We ran TASK on substitutional C on an O site near the amorphous HfO₂/amorphous In₂O₃ interface (6.4 Å into the amorphous In2O3 from interface 1) (remark: one site in one model; one charge is only metastable; includes a wider rearrangement of the stack; a lower state of another sort isn't counted; an unsure charge correction; the same calculation in HSE06 missed its lab check) and found that its +6/+5 trap level above the valence band edge of amorphous In₂O₃ is 3.76 eV.